DFT results

* Zn4Sn2O7(O3) [#44]: DFT-r2SCAN magnetic moment 0.0 μB/atom
* LiBi4Nb3O14 [#15]: r2SCAN+rVV10 magnetic moment 0.0 μB/atom
* ordered Mg0.5Cd0.25Zn0.25Se [#121]: strained cells' levels (r2SCAN, without spin-orbit coupling) electrons' deformation potential 3.8 eV
* Li4BiFeTe2O12 [#1], (1 1 0) surface: DFT-r2SCAN (remark: may be polar) surface energy 1.0 J/m2
* InSiS3 [P-31m]: optB86b-vdW magnetic moment 0.0 μB/atom
* uranyl pyrovanadate [#14]: DFT-r2SCAN shear modulus 21 GPa, Young's modulus 55 GPa
* L12 MnPt3 [#221]: DFT-r2SCAN width of the hyperbolic range of photon energy 0.00 eV, chroma C* 7, lightness L* 79, redness a* 3, yellowness b* -6, least plasma energy over polarisations 6.27 eV
* ordered Mg0.75Cd0.25S [#31]: r2SCAN+rVV10 formation energy -1.4 eV/atom